DFT results

| Formula | Case | Functional | Remark | Solute binding energy at the most stable site relative to a substitutional site in bulk Au, negative if bound [eV] |
|---|---|---|---|---|
| Tl at the Σ7 (321)[-111] symmetric tilt grain boundary in fcc Au | one solute atom per 0.95 nm² | DFT-PBEsol | the same calculation in r2SCAN missed its lab check | -0.51 |